At the r2SCAN level, orthorhombic SrPdPt$_{2}$O$_{6}$ in Cmmm (+4.5% biaxial strain parallel to (100)) shows a lowest optical phonon at the zone centre (negative if imaginary) of 104.7 cm⁻¹.

At the rVV10 level, tetragonal PbSnSe$_{2}$ in P4/mmm shows a lowest optical phonon at the zone centre (negative if imaginary) of -45.93 cm⁻¹.

At the LDA level, trigonal MgGeN$_{2}$ in P3m1 shows a lowest optical phonon at the zone centre (negative if imaginary) of 157.6 cm⁻¹.

At the PBEsol level, tetragonal InGaSbP in P4/nmm (with the lattice vectors of InGaSbAs) shows a lowest optical phonon at the zone centre (negative if imaginary) of 28.16 cm⁻¹.

At the LDA level, trigonal Co$_{2}$SiGe$_{2}$ in P$\bar{3}$m1 shows a lowest optical phonon at the zone centre (negative if imaginary) of 146.2 cm⁻¹.

At the r²SCAN+D3(BJ) level, 1T-HfSe$_{2}$ in P$\bar{3}$m1 (-2.4% uniaxial strain parallel to [11$\bar{2}$0]) shows a lowest optical phonon at the zone centre (negative if imaginary) of 104.8 cm⁻¹.

At the rigid-ion Morse (force field) level, rhombohedral NiCoO$_{2}$ in R$\bar{3}$m (biaxially strained by +3.6% in the (0001) plane, cell otherwise fixed) shows a lowest optical phonon at the zone centre (negative if imaginary) of -151.7 cm⁻¹.

At the HSE06 level, hexagonal Cd$_{2}$HgS$_{3}$ in P6$_{3}$mc shows a lowest optical phonon at the zone centre (negative if imaginary) of 21.23 cm⁻¹.

At the r2SCAN level, trigonal Al$_{2}$PSb in P3m1 (biaxially strained by +3% in the (0001) plane, cell otherwise fixed) shows a lowest optical phonon at the zone centre (negative if imaginary) of 79.73 cm⁻¹.

According to r2SCAN, cubic Ba$_{2}$ZnSeO$_{6}$ in Fm$\bar{3}$m (+1.2% biaxial strain parallel to (001)) has a lowest optical phonon at the zone centre (negative if imaginary) of 96.23 cm⁻¹.

According to PBEsol, trigonal Hf$_{6}$CNO in P312 has a lowest optical phonon at the zone centre (negative if imaginary) of 94.70 cm⁻¹.

According to PET-OMAD-S (machine-learned potential), monoclinic CaY$_{3}$Pt$_{4}$Mg$_{2}$ in C2 has a lowest optical phonon at the zone centre (negative if imaginary) of 66.46 cm⁻¹.

At the MACE-MPA-0 (machine-learned potential) level, tetragonal GdCuOSe in P4/nmm shows a lowest optical phonon at the zone centre (negative if imaginary) of 43.17 cm⁻¹.

At the r2SCAN level, tetragonal V$_{2}$Co in I4/mcm shows a lowest optical phonon at the zone centre (negative if imaginary) of 151.4 cm⁻¹.

At the PBEsol level, orthorhombic Hf$_{2}$Nb$_{2}$CN$_{2}$ in Imm2 shows a lowest optical phonon at the zone centre (negative if imaginary) of 127.3 cm⁻¹, an electron-phonon coupling constant λ of 0.368 and an electrons' mean free path at 300 K of 5.912 nm.

According to HSE06, PtPd2Cd in P4/mmm has a lowest optical phonon at the zone centre (negative if imaginary) of 103.1 cm⁻¹.